Computed values

NbC, (001) film, about 9 Å thick, with Hf for the outermost Nb / r2SCAN meta-GGA / electronic DOS in a window of about ±0.2 eV centered on the Fermi energy: 0.260 states/eV per atom
SnCu2Ag (Cmcm), (001) facet, film thickness 4.4 Å / DFT-LDA / electronic DOS in a window of about ±0.2 eV centered on the Fermi energy: 0.507 states/eV per atom
MoSi2-type Au2Al (I4/mmm), (001) facet, film thickness 4.4 Å / r2SCAN meta-GGA (remark: doubtful) / electronic DOS in a window of about ±0.2 eV centered on the Fermi energy: 0.346 states/eV per atom
PdNiGeSi, (010) film, about 12 Å thick (on the ordered crystal's own axes) / DFT (PBE) / electronic DOS in a window of about ±0.2 eV centered on the Fermi energy: 0.538 states/eV per atom
CuAl2-type NiTa2 (I4/mcm), (101) facet, film thickness 7.5 Å / DFT-LDA / electronic DOS in a window of about ±0.2 eV centered on the Fermi energy: 1.133 states/eV per atom
NiRuSi2 (P4/mmm), (110) facet, film thickness 8.2 Å / AM05 / electronic DOS in a window of about ±0.2 eV centered on the Fermi energy: 0.565 states/eV per atom
body-centered cubic strontium, (110) facet, film thickness 13.2 Å / DFT (PBEsol) (remark: doubtful) / electronic DOS in a window of about ±0.2 eV centered on the Fermi energy: 1.123 states/eV per atom
NbVO4 (P21/c), (010) facet, film thickness 9.4 Å / r2SCAN+D3(BJ) / electronic DOS in a window of about ±0.2 eV centered on the Fermi energy: 0.292 states/eV per atom / spin polarization ratio near the Fermi energy: 100 % / maximum spin magnetic moment on a single atom: 1.531 μB
TiSSe (P3m1), nanosheet, 1-layer / DFT (PBEsol) / electronic DOS in a window of about ±0.2 eV centered on the Fermi energy: 0.265 states/eV per atom
vanadium(IV) oxide(R) / DFT (PBE) / electronic DOS in a window of about ±0.2 eV centered on the Fermi energy: 0.478 states/eV per atom / spin polarization ratio near the Fermi energy: 97.18 % / maximum spin magnetic moment on a single atom: 1.016 μB
WTaS2Se2 (Pm) / r2SCAN+rVV10 / electronic DOS in a window of about ±0.2 eV centered on the Fermi energy: 0.416 states/eV per atom
HfTi2CN2 (Imm2), (010) facet, film thickness 8.7 Å / DFT (PBEsol) / electronic DOS in a window of about ±0.2 eV centered on the Fermi energy: 0.284 states/eV per atom